Calculated properties

compound  symmetry  system  theory  remark  result
aqueous-phase [Ti(C2O4)(OH)3(H2O)]−  -  distorted octahedral, singlet, ligand bound by 2 carboxyl O; ligand, in any protonation state: oxalate  ωB97M-V/SMD//B3LYP-D4 with no outer waters  -  WBI_min(Ti–O_carboxyl) 0.41; highest Ti–O(carboxyl) Wiberg bond order 0.42; lowest Ti–OH Wiberg bond index 0.93; highest Wiberg bond index (WBI) between Ti and a hydroxide ligand 0.95; Wiberg bond index (WBI) of the Ti–water bond 0.21
4H-SiC:Sb (P63mc, [Sb] = 3.0×10²¹ cm⁻³, 6.25% of Si sites)  -  neutral dopants periodically arranged on quasi-cubic sites (4 C neighbors, symmetry 3m), undoped lattice constants from r2SCAN, SOC omitted  HSE06 on r²SCAN geometries  not checked against measurements  theoretical host Eg without dopants 3.137 eV
N(CH3)3 overlayer on Ru(0001)  -  supercell area of 1.02 nm²  rev-vdW-DF2  at best metastable in rev-vdW-DF2  average binding energy per adsorbate at 3.9 per nm², with negative meaning bound -0.67 eV
the aqueous equilibrium [Bi(NH3)5(H2O)2]³⁺ + NH3 ⇌ [Bi(NH3)6(H2O)]³⁺ + H2O  -  -  DLPNO-CCSD(T)/CBS//B3LYP-D4 plus ωB97M-V/SMD solvation with no outer waters  the same calculation in ωB97M-V/SMD missed its lab check; the method's mean absolute error on like measurements is 9.5 log units  log K for binding at 25 °C 1.2
Σ = 29 [001] (520) symmetrical tilt boundary of f.c.c. gold  -  -  GGA-PBEsol  the same calculation in r2SCAN missed its lab check; may depend on the cell's size  GB energy 0.571 J/m²
α-cristobalite SiO2(101) with 4.9 single silanols per nm²  -  band of the O-H stretch of OH bonded to Si (2 modes per cell) at the reacting site before the step O-H* + Hf(NEtMe)4 → O-Hf(NEtMe)3* + HNEtMe, 1.6 nm² cell  GGA-PBEsol  such values missed their lab check in r2SCAN+rVV10  intensity-weighted band centre (harmonic) 3588 cm^-1
zinc-blende GeSi  -  vanadium replacing silicon, ordered phase of the alloy, minimum-energy defect configuration at each q  HSE06  not checked against measurements  elastic dipole P at charge -1, Fermi level at the valence band maximum, with Pij = P δij (positive for expansion of the host) 3.9 eV
Si3N4/Si(111) stack  -  Si atom (bonded to 1 H at 1.46 Å and 3 N at 1.67 to 1.82 Å; 3.6 Å into the amorphous Si3N4 from the interface) in a stack  PBEsol ΔSCF on HSE06 geometries  atoms' shifts narrowly missed their lab check; one small model of the interface; the frozen core made Si's shifts 12% too large in test molecules; includes this model's interface dipole  Si 2p XPS peak shift towards higher binding energy from the average position inside the elemental silicon 2.26 eV; initial-state shift ΔEB of the Si 2p level relative to its mean in the interior of the silicon 0.91 eV; final-state (relaxation) component of the Si 2p chemical shift referenced to the mean peak position inside the silicon 1.35 eV
N on O's site in amorphous In-Ga-Zn oxide (In:Ga:Zn = 3:1:1)  -  at an O site originally bonded to Ga at 1.86 Å, Zn at 2.06 Å, In at 2.34 Å, In at 2.48 Å  HSE06  a learned potential made the glass; not checked against measurements, and a related check on crystals missed; one site in one model  ε(1+/1-) − Ev 1.99 eV
clean Si(111)-2×2 with adatoms  -  reaction GeH4(g) → GeH3* + H* (dissociative adsorption; GeH3 goes to the Si adatom and H to the Si rest atom) at an adatom and the nearest rest atom (bare Si and bare Si), 1.54 nm² cell  HSE06-D3(BJ)//r²SCAN+rVV10  not checked against measurements  E_ads of the unreacted molecule (negative = bound) -0.39 eV; E(product) − E(separated reactants) -2.11 eV
wurtzite Al0.75Sc0.25N with La on 16.7% of the cation sites  -  stress-free, one quasi-random Al28Sc12La8N48 cell  r²SCAN  -  open-circuit LA velocity along c, vL^D 7.61 km s⁻¹
the first intermediate in the aqueous cleavage of the Si-O bond of SiF2-O in the ring SiF2O(SiH2O)2 (a cluster model of strained SiO2) by HF2⁻  -  3 further explicit waters, etchant at 1 mol/L, associative path; at this point: adduct  ωB97M-V/SMD//B3LYP-D4  -  Si–O(leaving group) Wiberg bond index 0.64; IAO net charge q(Si) of the central atom 1.99 e; leaving O atom charge (IAO) -1.01 e
amorphous Ta2O5 with 4.7 OH/nm²  -  reaction OH* + aniline → NHPh* + H2O, surface cell area 1.27 nm²  r²SCAN+rVV10  one patch of a glass that a learned potential made; the slab has a lower form  Bader atomic charge of the Ta atom taking part in the reaction, at the transition state 2.99 e; Bader atomic charge of the O atom taking part in the reaction, at the transition state -1.23 e; Bader atomic charge of the N atom taking part in the reaction, at the transition state -1.30 e; Bader atomic charge of the H atom taking part in the reaction, at the transition state 0.60 e
gaseous BI2⁻  -  anion of: boron diiodide  ωB97M-V//ωB97X-D3(BJ)  -  multiplicity of the most stable spin state 1
titanium silicide (TiSi2)  #70  Mo dissolved, chemical potentials bounded by the elemental phases or spontaneous vacancy formation, competing compounds not considered  optB86b-vdW on r²SCAN geometries  the same calculation in r2SCAN missed its lab check  equilibrium activation energy for diffusion by the Ti vacancy mechanism, relative to its most stable site (Ti-rich limit) 8.81 eV; equilibrium activation energy for diffusion by the Ti vacancy mechanism, relative to its most stable site (Si-rich limit) 7.16 eV
transition state for H penetration into the Si-terminated Mo3Si(110) surface  -  between the most favorable site in the first 2.15 Å below the surface and the most favorable one 2.15–4.3 Å down, 1.5 H atoms/nm²  rev-vdW-DF2  -  vibrational wavenumber of H in the frozen host (lower of two modes normal to the path) 1361 cm^-1; higher of the two H vibrational frequencies perpendicular to the path (host atoms fixed) 1764 cm^-1
Si3Ge:Ga (P-4m2, [Ga] = 2.5×10²⁰ cm⁻³, 2.08% of Ge sites)  -  chemically ordered alloy, periodic neutral impurities, r2SCAN lattice of the undoped host, spin-orbit coupling neglected  r²SCAN  the same calculation in HSE06 missed its lab check  theoretical shift in band-gap energy when the undoped host is given as many holes, balanced by a uniform negative background charge 0.005 eV; Drude effective mass of the pure host with as many valence-band holes on a homogeneous negative background 0.317 mₑ; unscreened plasma frequency ħω_p (undoped host, same hole density, compensating jellium) 1.04 eV
bare α-Al2O3(0001)  -  surface Al atom (bonded to 3 O, and to N of the adsorbate; 0.5 Å above the adsorbate-free surface's top heavy atom) beside reacted Ta(NMe2)5 (split into C8H24N4Ta (on Al and O) and C2H6N (on Al)), coverage 0.73 per nm²  HSE06 ΔSCF on r²SCAN+rVV10 geometries  its lab check passed, but had no case like this; its calibration, in a metal, may not carry over; other products may be lower  Al 2p3/2 XPS peak position on a binding-energy scale zeroed at the adsorbate-free surface's vacuum level and calibrated with one measured line 77.24 eV
the gas-phase dissociative ionization e⁻ + AlH2(PH3) → AlH2 + PH3⁺ + 2 e⁻  -  -  PBE0-D3(BJ)//ωB97X-D3(BJ)  not checked against measurements  thermochemical threshold at 0 K 10.40 eV
an O vacancy near the interface of amorphous HfO2 on amorphous InGaZnO4  -  6.3 Å into the amorphous InGaZnO4 from interface 1, total charge +2, reaction: H in the O vacancy + H on a nearby anion → the vacancy + H2  HSE06  one path at one site in one model; the end was held apart, and is no minimum; the H2 is bound to the site; not checked against measurements  ΔE_rxn 1.62 eV
polar orthorhombic (Pca21) Hf0.25Zr0.75O2 with Ge on 3.12% of the cation sites  -  mechanically free, single Zr24Hf7GeO64 SQS, monodomain, long axis as 1, polarization as 3, sign of P taken from the fluorite reference  HSE06  not checked against measurements  piezoelectric stress coefficient e33 -1.50 C/m²; piezoelectric stress coefficient e31 -2.29 C/m²; piezoelectric stress coefficient e32 -1.74 C/m²; piezoelectric stress coefficient e15 -0.42 C/m²; piezoelectric stress coefficient e24 0.73 C/m²
unsupported ZnO(110) film (NaCl structure, Fm-3m, 9 cation layers)  -  bare surfaces  one-shot HSE06 on r²SCAN+rVV10 orbitals and geometries  not checked against measurements  surface energy (mean of both faces) 1.6 J/m²; energy relative to bulk wurtzite (P63mc) 547.8 meV per cation; energy of the crystal that it was cut from relative to the bulk wurtzite (P63mc) phase 256.7 meV per cation
one Si atom filling a single Ni vacancy 0.2 Å beneath the Al/Ni-terminated (110) facet of NiAl  -  -  rev-vdW-DF2  this method missed its lab check on pure metals  E_sub (Si from Si(s), Ni to FM Ni(s)) 0.80 eV; E_seg (vs. equivalent site 4.2 Å deep, negative when this site is preferred) -1.37 eV
wurtzite GaN  P63mc  Tc on Ga's site, net spin 1 μB at charge +1 and 0 μB at charge 0  HSE06  such energies were too low in their lab check  vertical emission energy for radiative electron capture at charge state +1 0.36 eV; Franck-Condon photoionization energy for electron release from charge 0 1.35 eV; vertical photoluminescence energy for hole capture at charge 0 1.87 eV; vertical valence-band-to-defect transition energy, initial charge +1 2.86 eV